RPA@r2SCAN run on ZnSe (P63/mmc) finished: energy relative to the rock-salt phase = -2.84 meV atom⁻¹
RPA@r2SCAN run on bismuth monotelluride (P4/mmm) finished: energy relative to the rock-salt phase = -10.12 meV atom⁻¹
rSCAN run on titanium monocarbide (P6₃/mmc) (remark: doubtful: it includes the strain energy of another functional's geometry) finished: energy relative to the rock-salt phase = 456.4 meV atom⁻¹